We ran r²SCAN on Ba2SrMg [P4/mmm] and found that its interband contribution to ε_2 at 3 eV is 4.8 and its interband contribution to ε_2 at 5 eV is 1.7.
When calcium iridate (CaIrO₃) [#148] is calculated with r²SCAN, the cohesive energy E_c including the spin-orbit interaction is 5.22 eV/atom.
We ran r²SCAN on the yttrium scandium gold carbide YSc₂AuC [#123] and found that its ħω_p is 2.96 eV, its root mean square (RMS) electron velocity on the Fermi surface is 3.55 ×10⁵ m/s, its product of electrical resistivity ρ and carrier mean free path λ is 21.5 ×10⁻¹⁶ Ω m², its lowest free-carrier plasma energy is 2.01 eV, its ω_p,max is 3.33 eV and its ρλ product along the best axis is 17.5 ×10⁻¹⁶ Ω m².
When the plutonium manganese beryllium hydride PuMnBe₂H₈ [#162] is calculated with r²SCAN, the formation energy per atom is -0.23 eV/atom.